HfGeSi₂O₈ (No. 44), -2% isotropic strain within the (001) plane | GGA-PBEsol | mean electron effective mass: 0.39 electron masses
ordered CsI₀.₅Br₀.₅ (No. 225) | GGA-PBEsol | density: 4.622 g/cm³ | mean distance to the nearest neighbour: 3.806 Å | lattice constant a: 8.790 Å | mean distance from the I site to its 8 nearest neighbours: 3.806 Å